Computed values

CuAu-ordered Al₀.₅Ga₀.₅N (+1% biaxial strain in the (001) plane) was studied in DFT-LDA, where its volume equals 11 Å³ per atom.

K2LiSb (Cmcm) was studied in GGA-PBE, where its density equals 2.379 g/cm³, its mean distance to the nearest neighbour equals 3.141 Å, its lattice constant a equals 10.60 Å, its lattice constant b equals 8.651 Å, its lattice constant c equals 6.297 Å and its mean distance from the Li site to its 2 nearest neighbours equals 2.692 Å.

ordered BiSbSe₁.₅S₀.₅Te (No. 6) (+1.5% shear strain between [100] and [010]) was studied in DFT-LDA, where its energy relative to the unstrained cell equals 0.608 meV/atom and its shear stress equals 0.468 GPa.

TaW (No. 67) (-1% biaxial strain in the (100) plane) was studied in EAM (force field), where its energy relative to the unstrained cell equals 3.819 meV/atom and its mean in-plane stress, positive in tension equals -3.628 GPa.